crystal, symmetry, system, functional, remark, result
Pnma SrRuO3(010) on P41212 MgAs4(101), -, -, r2SCAN+rVV10, this method failed a lab check: work of separation, work of separation per unit area 1.88 J/m2
Pm-3n V3Si (111) on Fm-3m Cu (111), -, -, r2SCAN+rVV10, -, work of separation per unit area 3.47 J/m2; shortest nearest-neighbour distance across the interface 2.45 Å; interfacial contact potential -1.00 eV
rock-salt HfN, Fm-3m, "partner: GaN(10-10), face: (1 1 1)", r2SCAN, -, Wad on GaN(10−10) (r2SCAN) 3.41 J/m2
film of C2/m Gd3BiO3 (100) on F-43m GaAs (110), -, -, r2SCAN+rVV10 with HSE06 band edges, 4f levels left out, ΔEv (Gd3BiO3 relative to GaAs) 1.37 eV; ΔEc (Gd3BiO3 relative to GaAs) 0.682 eV
InAs/In0.75Al0.25As0.4375P0.5625 on In0.75Al0.25As(001), -, -, HSE06 + SOC, -, ΔEc (In0.75Al0.25As0.4375P0.5625 relative to InAs) 0.585 eV; ΔEv (InAs relative to In0.75Al0.25As0.4375P0.5625) 0.344 eV; calculated band gap of InAs 0.316 eV; calculated band gap of In0.75Al0.25As0.4375P0.5625 1.24 eV
Fm-3m Ir2P(111) on Fm-3m Rh2P(111), -, -, r2SCAN+rVV10, -, work of separation per unit area 4.54 J/m2; shortest nearest-neighbour distance across the interface 2.38 Å; interfacial contact potential 0.328 eV
P63mc CdS (0001)A on R-3m Bi2Se3 (0001), -, -, r2SCAN+rVV10, -, work of separation per unit area 0.370 J/m2; shortest nearest-neighbour distance across the interface 2.99 Å; interface dipole 0.398 eV
C2/m CuAl (11-2) on P63/mcm Y5Si3 (10-10), -, -, r2SCAN+rVV10, -, work of separation per unit area 2.85 J/m2; shortest nearest-neighbour distance across the interface 2.39 Å; interfacial contact potential 1.39 eV
Fm-3m NaBr(100) on F-43m InAs(110), -, -, r2SCAN+rVV10, -, work of separation per unit area 0.309 J/m2; shortest nearest-neighbour distance across the interface 2.94 Å; interface dipole -0.705 eV
1L-α-In2Se3 (tetrahedral In down) supported on NiSi2 (111), -, -, r2SCAN+rVV10 with HSE06 band edges, "this method failed a lab check: a barrier's change between two contacts, against spectra", n-type Schottky barrier 0.558 eV; p-type Schottky barrier 0.980 eV
"SrTi0.5Sn0.5O3/AgNbO3 heterojunction, pseudomorphic on SrTiO3(001)", -, -, a dielectric-dependent hybrid + SOC, this method failed a lab check: barrier for electrons, ΔEc (AgNbO3 relative to SrTi0.5Sn0.5O3) -1.89 eV
I4/mcm Co2B (101) on a R-3m SrZrN2 (10-14) substrate, -, -, r2SCAN+rVV10 with HSE06 band edges, this method failed a lab check: a barrier's change between two metals on one substrate, n-type Schottky barrier 0.0706 eV; p-type Schottky barrier 1.08 eV
La5Os2O12, C2/m, -, r2SCAN, -, V/N 15.2 Å3/atom
"Pnnm OsP2 (101) on F-43m GaAs (110), coincidence cell 2", -, -, r2SCAN+rVV10, -, work of separation per unit area 1.48 J/m2; shortest nearest-neighbour distance across the interface 2.33 Å; interface dipole 0.393 eV
amorphous HfO2 with a La3Cu metal gate, -, -, r2SCAN with HSE06 band edges, a learned potential made the glass; doubtful, p-type Schottky barrier 4.58 eV
R-3 MgPSe3 (0001) on R-3m Sb2Te3 (0001), -, -, r2SCAN+rVV10, -, work of separation per unit area 0.220 J/m2; shortest nearest-neighbour distance across the interface 3.72 Å; interface dipole -0.0468 eV
"I41/a CaMoO4(112) on R-3m Sb2Te3(0001), fit 2", -, -, r2SCAN+rVV10 with HSE06 band edges, -, ΔEv (CaMoO4 relative to Sb2Te3) -3.58 eV; ΔEc (CaMoO4 relative to Sb2Te3) 1.03 eV
Fm-3m ThGe(100) on I4/m Nb5Te4(110), -, -, r2SCAN+rVV10, -, work of separation per unit area 0.998 J/m2; shortest nearest-neighbour distance across the interface 2.84 Å; interfacial contact potential -0.0568 eV
CdIn2GeN4, Pmn21, -, HSE06, -, calculated band-gap energy 1.40 eV
"Ga0.5Al0.5As/GaSb0.1875As0.8125 heterojunction, pseudomorphic on GaAs(001)", -, -, HSE06 + SOC, -, ΔEc (GaSb0.1875As0.8125 relative to Ga0.5Al0.5As) -0.370 eV; ΔEv (Ga0.5Al0.5As relative to GaSb0.1875As0.8125) -0.597 eV; calculated band gap of Ga0.5Al0.5As 1.96 eV; calculated band gap of GaSb0.1875As0.8125 0.989 eV
chalcopyrite silver aluminium telluride, -, -, r2SCAN, -, modulus of elasticity in shear 17 GPa; modulus of elasticity in tension 47 GPa
ordered In0.875Ga0.125P, F-43m, -, r2SCAN+rVV10, -, ΔEf -0.36 eV/atom
"film of F-43m CdTe (110) on Fm-3m Na2O (110), coincidence cell 2", -, -, r2SCAN+rVV10 with HSE06 band edges, -, ΔEv (CdTe relative to Na2O) 0.999 eV; ΔEc (CdTe relative to Na2O) -1.30 eV
Cmcm YGe (010) on a Pmn21 Cu2MgSiSe4 (010) substrate, -, -, r2SCAN+rVV10 with HSE06 band edges, this method failed a lab check: a barrier's change between two metals on one substrate, n-type Schottky barrier 0.993 eV; p-type Schottky barrier 1.12 eV
W/Ga2AsP (110) Schottky contact, -, -, r2SCAN with HSE06 band edges, this method failed a lab check: a barrier's change between two contacts on one III–V crystal; this method failed a lab check: a barrier's change between two nitrides or other such compounds on Si or Ge, n-type Schottky barrier 0.746 eV; p-type Schottky barrier 1.06 eV
"film of Pmc21 ScAlN2 (010) [wurtzite (10-10)] on Cmcm CsCuO (100), coincidence cell 3", -, -, r2SCAN+rVV10 with HSE06 band edges, -, ΔEv (ScAlN2 relative to CsCuO) -0.496 eV; ΔEc (ScAlN2 relative to CsCuO) 1.53 eV
Im-3m Nb (111) on a R3m KNO3 (11-20) substrate, -, -, r2SCAN+rVV10 with HSE06 band edges, this method failed a lab check: a barrier's change between two metals on one substrate, n-type Schottky barrier 1.29 eV; p-type Schottky barrier 3.76 eV
1L-antimonene supported on Zr (10-10), -, -, r2SCAN+rVV10, the sheet didn't stay whole, work of adhesion W_adh for rigid separation 5.25 J/m2; equilibrium interlayer distance deq 1.24 Å; work function Φ of the contact 3.70 eV; vacuum level (VL) shift due to the added sheet 0.809 eV
"Cd0.5625Hg0.4375S/GaAs0.125P0.3125Sb0.5625 heterojunction, pseudomorphic on Cd0.5625Hg0.4375S(110)", -, -, HSE06 + SOC, this method failed a lab check: barrier for electrons, ΔEc (GaAs0.125P0.3125Sb0.5625 relative to Cd0.5625Hg0.4375S) 0.899 eV
"Fm-3m Au (110) on Pbca ZnSb (001), coincidence cell 4", -, -, r2SCAN+rVV10, -, shortest nearest-neighbour distance across the interface 2.52 Å; interface dipole 0.517 eV
Ir/GaSb (110) Schottky contact, -, -, r2SCAN with HSE06 band edges, this method failed a lab check: a barrier's change between two contacts on one III–V crystal; this method failed a lab check: a barrier's change between two nitrides or other such compounds on Si or Ge, n-type Schottky barrier 0.274 eV; p-type Schottky barrier 0.264 eV
1L-PbO/1L-PtTeS, -, -, r2SCAN+rVV10 with HSE06 band edges, "unreliable, as it has next to no gap; this method failed a lab check: barrier for holes", ΔEv (PtTeS relative to PbO) -0.244 eV